First-principles data

Calculations on a neutral Si interstitial in ZrTiCu2Si4 (space group P4mm) (32-atom cell) with DFT-r2SCAN yield a maximum host-atom displacement of 0.292 Å.